Computed values

When a palladium dopant on an aluminum site in aluminum nitride (charge 0, spin 3/2, about C3v symmetry, nucleus: Al with 4 N at 1.86 to 1.90 Å, 3.14 Å from the atom with the most spin, mean of 6 alike) is calculated with HSE (remark: the isotropic part lacks core polarization), the isotropic ²⁷Al hyperfine coupling a is -1.19 MHz and the axial ²⁷Al hyperfine coupling b (A∥ = a + 2b) is 0.42 MHz.

We ran DD-PBE0 on HSE06 geometries on a nitrogen dopant on an oxygen site adjacent to a nitrogen dopant on an oxygen site in theta-alumina (charge -1, spin 1/2, on the O site with 3 Al at a mean 1.79 Å and the O site with 3 Al at a mean 1.79 Å, about C2h symmetry, nucleus: Al with 3 O at 1.77 to 1.80 Å and 1 N at 1.78 Å, 1.78 Å from the atom with the most spin, mean of 4 alike) (remark: this charge is never the stable one; the isotropic part lacks core polarization) and found that its isotropic ²⁷Al hyperfine coupling a is -23.3 MHz and its axial ²⁷Al hyperfine coupling b (A∥ = a + 2b) is -0.88 MHz.